monoclinic Al2CoSi2 (C2/m) by r2SCAN -> enthalpy of formation -0.2 eV/atom
tetragonal Ag2Cu3 (I4/mmm) by r2SCAN -> enthalpy of formation 0.1 eV/atom